DFT results

[a collision-limit estimate on r2SCAN-D4//PBE0-D3(BJ)] gas-phase reaction SbCl2(NHMe) → SbCl2 + NHMe (remark: not checked against measurements): log10 of the upper limit to the high-pressure-limit rate constant (s⁻¹) at 200 °C = -7.5, log10 of the upper limit to the high-pressure-limit rate constant (s⁻¹) at 300 °C = -3.0, log10 of the upper limit to the high-pressure-limit rate constant (s⁻¹) at 400 °C = 0.3
[LAK on r2SCAN geometries] amorphous In-Zn oxide (In:Zn = 1:1), In atom (bonded to 5 O; 3.75 Å from the defect) at interstitial H (charge +1; as a hydroxyl; nearest metals Zn at 2.3 Å, Zn at 2.5 Å, In at 2.7 Å, Zn at 2.7 Å and In at 2.9 Å) (remark: such values missed their lab check, which had only other elements; a learned potential made the glass; includes a lasting rearrangement of the glass): C_Q(¹¹⁵In) = 248 MHz
[r2SCAN+rVV10] bare Ru(0001) surface, (cyclopentadienyl)tris(dimethylamido)hafnium adsorbed, 1.01 nm² cell (remark: crowded by its periodic images): molecular adsorption energy, E(surface + molecule) − E(surface) − E(molecule) = -3.46 eV
[harmonic transition-state theory on RPBE//rev-vdW-DF2] reaction Al(iPr-amd)Cl2* → Al(iPr-amd)Cl* + Cl* on Al-terminated θ-CuAl2(001), iPr-amd: N,N'-diisopropylacetamidinate: log10 of the site-normalized backward rate constant in s⁻¹ at unit coverages, 300 °C = 5.2, log10 γ at 300 °C, γ = reaction probability per gas-surface collision = -20.1
[PBEsol + Landauer transport] fcc Ir(111) leads across roughly 15 Å of liquid-quenched TiN, the lowest in energy of 3 small samples, listed from the bottom up, close-packed rows parallel, the two leads aligned (remark: the same calculation in r2SCAN missed its lab check on sharp joins of pure metals; a learned potential made the glass): RA = 6.66 fΩ m², average electron reflection coefficient = 92.8 %, ballistic Landauer conductance per unit area = 0.1393 ×10¹⁵ S/m²
[DFT (r2SCAN)] Sn-for-Cu substitution in amorphous Cu50Ta50, mean over sites (remark: this method missed its lab check; a learned potential made the glass; only 1 site gave a value; sites were chosen for an easy hop of the host's atom): ΔE_a vs Cu self-diffusion, vacancy hop (barrier difference − binding) = -0.15 eV
[CCSD(T)//ωB97X-D3(BJ)] WOF4 + SiH4 → WH(SiH3O)F4 (addition, gas phase) (remark: not checked against measurements; its basis overbinds saddles with such heavy atoms, so the barrier is probably too low): 298 K activation enthalpy for the singlet channel measured from the separated-reactant asymptote = 114.2 kJ/mol
[r2SCAN+rVV10] initially bare Ag(111), after adsorbing 20.8 Cl per nm², removal of one surface atom as Ag(g), 0.86 nm² cell (remark: not checked against measurements; a rebuilt layer, which a real surface needn't reach; an upper bound): ΔE_removal at the most favorable site found, with any ligands drawn from the surface = 3.57 eV
[ωB97M-V/SMD//B3LYP-D4] the aqueous cleavage of the Si-Si bond of Si(SiH3)F2-SiH3 (a cluster model of silicon) by water (helped by NH3), 3 further explicit waters, etchant at 1 mol/L, associative path (remark: this method missed its lab check): relative Gibbs energy of the pre-reactive complex (25 °C, separated reactants as zero) = 17.2 kJ/mol, Gibbs energy change at 25 °C on going from the separated reactants to transition state 1 (Si-O formation accompanied by 2 H transfers) = 33.5 kJ/mol, ΔG of the adduct intermediate with respect to the separate reactants at 25 °C = -20.1 kJ/mol, Gibbs free energy of TS2 (Si–Si cleavage and H transfer) relative to the separated reactants at 25 °C = 25.4 kJ/mol, ΔG_PC relative to isolated reactants (T = 25 °C) = -134.1 kJ/mol
[optB88-vdW//rev-vdW-DF2] the reaction TaI2* + H* → TaI* + HI* on N-terminated ε-TaN(10-11) (remark: this method puts whole depositions too far uphill): ΔE_rxn (species adsorbed separately) = 2.32 eV
[B2GP-PLYP-D3(BJ)//ωB97X-D3(BJ)] gaseous GeH3(SiH3), name: (silyl)germane (remark: not checked against measurements; the ion is at best metastable): adiabatic electron affinity E_ea = -0.52 eV, vertical detachment energy of the anion = 0.83 eV
[HSE06 on r2SCAN+rVV10 geometries] a free-standing (110) film of 6 cation layers cut from tetragonal (P42/nmc) HfO2, indexed on a 3.6 × 3.6 × 5.2 Å cell, with 2 NH3 taken up on each face per 26 Å² cell (remark: not checked against measurements; the film left that phase as it relaxed, and what it became depends on the search; the phase may yet survive in DFT; the bare film was held to its symmetry): average adsorption energy E_ads per NH3 molecule, referenced to the clean slab (negative if favourable) = -1.251 eV